Calculated properties

We ran isotropic Eliashberg theory in PBEsol on rhombohedral YAgAl<sub>2</sub> in #166 and found that its superconducting critical temperature T<sub>c</sub> from the isotropic Eliashberg equations is 0.5 K.
When hexagonal PbTaSe<sub>2</sub> in #187 is calculated with DFT (r2SCAN), the solar absorption efficiency of a flat surface is 53 %, the plasmonic FOM (−Re ε/Im ε) at 633 nm is 0.00, the reflectivity R(λ = 633 nm) is 37 % and the luminous transmittance T<sub>lum</sub> at a film thickness of 10 nm is 44 %.